DFT results

Compound, Symmetry, System, measured, Theory, Remark, Result
K1 La2 O6 Ta1, "C2/m, No. 12", "substitutional chlorine impurity at the oxygen site (site 1 of 4), 1 out of 24", -, MS0, -, net spin magnetisation per cell 1 μB; maximum atom-resolved spin moment 0.091 μB
ordered InP0.5Sb0.5, -, "(110)-cut slab, film thickness ~9 Å", -, TM, -, E_vac − E_VBM 4.9 eV
Mg2Sn2GeO8, C2/m, -, -, r2SCAN, -, lattice parameter along the a axis 11.67 angstrom; length of lattice vector b 3.095 angstrom; length of lattice vector c 9.843 angstrom
Ga1 S8 Ti2 V2, "Imm2, No. 44", "substitutional zirconium impurity at the titanium site, 1 out of 4", -, PBEsol, -, lattice parameter along the a axis 6.781 angstrom; length of lattice vector b 6.977 angstrom; length of lattice vector c 9.767 angstrom; average distance from the dopant site to its 6 nearest neighbors 2.533 angstrom; relative change in volume per atom 2.032 %
Al3 Ir1 Mg2, "P63/mmc, No. 194", "(10-10) slab, slab thickness = 9.1 Å", -, HSE06, -, theoretical VBM–CBM gap 0.0 eV
VMoPt12Pd2, I4/mmm, -, -, MS1, -, DOS within ~0.4 eV of EF 0.998 states/eV per atom
Al1 H6 Li1 Rb2, "P-3m1, No. 164", "neutral aluminum-on-lithium antisite defect, 60-atom supercell", -, B3PW91, -, theoretical largest gap near EF 2.192 eV; theoretical gap between the highest occupied and lowest unoccupied levels 1.363 eV
La1 O6 Sc3, "R3, No. 146", -, -, r2SCAN, doubtful, electron effective mass 3.83 m_0
ordered PtSSe0.5Te0.5, "P21/m, No. 11", -, -, rev-vdW-DF2, -, DOS within ~0.4 eV of EF 0.272 states/eV per atom
Al2S3, R-3c, -, "Al2S3 (P61): formation enthalpy = -724 kJ/mol (single crystal, 298 K)", PBEsol+D3, -, E_form -1.2 eV/atom
Cr1 Ni7, "P4/mmm, No. 123", "neutral missing nickel atom (site 2 of 3), 32-atom supercell", -, r2SCAN, -, DOS within ~0.4 eV of EF 1.282 states/eV per atom; spin polarization near the Fermi level -18.91 %; net spin magnetisation per cell 26.46 μB; maximum atom-resolved spin moment 2.692 μB
Ge2 Mg1 Sr1 Zn2, "P-3m1, No. 164", "(11-20) slab, slab thickness = 6.4 Å", -, HSE06, -, DOS within ~0.2 eV of EF 0.362 states/eV per atom
O10 P2 Ta1 V1, "P4mm, No. 99", -, -, optB88-vdW, -, harmonic mean of the directional hole effective masses 1.761 m_0
Hf6 In2 Pd1, "P-62m, No. 189", "neutral missing indium atom, 27-atom supercell", -, r2SCAN, -, DOS within ~0.4 eV of EF 0.875 states/eV per atom
In2TeSe, Cm, "I substituting for Se, 1 in 9", -, r2SCAN+D4, -, theoretical largest gap near EF 0.704 eV; theoretical gap between the highest occupied and lowest unoccupied levels 0.000 eV
BaOsO3, Pm-3m, "neutral Ba vacancy, 35-atom cell", -, LDA, -, DOS within ~0.4 eV of EF 0.662 states/eV per atom; maximum atom-resolved spin moment 0.000 μB